Simulation summary

Compound  Case  Method  Remark  Thermochemical threshold energy at 0 K [eV]
reaction HNO3(g) + e⁻ → NO2⁻(g) + OH(g)  parent molecule: nitric acid  B2GP-PLYP-D3(BJ)//ωB97X-D3(BJ)  not checked against measurements  -0.21